Calculations on Lu8O8H7F in R3m (at 20 GPa) with HSE06 yield a volume change of -11.53 %.

Calculations on Ni₃PtSr₂ in #166 with HSE06 yield a V/N of 18 Å3/atom.